{"formula": "OsAl (CsCl type) (1 1 1) APB, Al-rich, displacement vector 1/2[1 -1 1]", "xc": "PBEsol + Landauer transport", "remark": "the same calculation in r2SCAN missed its lab check on pure metals' clean boundaries", "RA product [fΩ m²]": 1.25, "mean electron reflection probability [%]": 63.5, "ballistic Landauer conductance per unit area [×10¹⁵ S/m²]": 0.5097}
{"formula": "aqueous [NbO(H2PO4)(OH)2(H2O)2]", "case": "distorted octahedral, singlet, ligand bound by 1 phosphoryl O, protonated at phosphoryl O ×2; ligand, in any protonation state: phosphate", "xc": "B3LYP-D4/C-PCM with no outer waters", "max. harmonic vib. freq. [cm⁻¹]": 3809}
{"formula": "model SiOCH: methylated a-SiO2, 2.8 Si-CH3 nm⁻², 1.4 OH nm⁻²", "case": "acetylacetone (enol) adsorbed, 1.45 nm² cell", "xc": "r²SCAN+rVV10", "remark": "one patch of a glass that a learned potential made; the slab may have a lower form", "change in the cell's dipole moment on adsorption (positive if its positive end points outward) [e Å]": 0.14, "vibrational zero-point term in the adsorption energy [eV]": 0.06, "harmonic-limit adsorption entropy at 250 °C, 1 bar [J/(mol K)]": -179}
{"formula": "SiF2N(CH3)2* → SiFN(CH3)2* + F* step on the Si-terminated PtSi(011) slab (axes b < a < c)", "xc": "harmonic transition-state theory on rev-vdW-DF2", "remark": "this method missed its lab check on barriers", "log10 of the forward rate constant in s⁻¹ at 200 °C": 3.4, "log10 of the forward rate constant in s⁻¹ at 300 °C": 5.1, "log10 of the forward rate constant in s⁻¹ at 400 °C": 6.3, "log10(k_rev/s⁻¹) at 300 °C, per site at unit coverages": 4.2}